Computed values

* SrAgSb [P63/mmc]: r²SCAN+rVV10 net magnetic moment 0.00 μB per atom
* KSnAs [P63mc]: vdW-DF3-opt2 net magnetic moment 0.00 μB per atom
* Ca7Y2O10 [P-1]: r2SCAN net magnetic moment 0.00 μB per atom
* BaZrO3 [R-3c]: LDA net magnetic moment 0.00 μB per atom
* LiLu2TaO6 [R3]: r²SCANh net magnetic moment 0.00 μB per atom
* SrLaTiO4 [Fmm2]: r²SCAN+U net magnetic moment 0.00 μB per atom
* NaSnN [P63mc]: r²SCANh net magnetic moment 0.00 μB per atom
* Zr3Fe2H9 [P2/m]: r2SCAN net magnetic moment 0.00 μB per atom
* Na2NiVF7 [Imma]: r2SCAN (remark: the magnetic order is undecided) net magnetic moment 0.00 μB per atom
* EuAu4Ge2 [Cmmm]: r2SCAN net magnetic moment 0.00 μB per atom
* La3SbSe3 [R3c]: r²SCAN+rVV10 net magnetic moment 0.00 μB per atom
* CuCr2Se3Cl [P41]: r²SCANh net magnetic moment 0.86 μB per atom [experimental value: CuCr2Se3Cl (spinel, Fd-3m): saturation moment per atom 0.629 μB]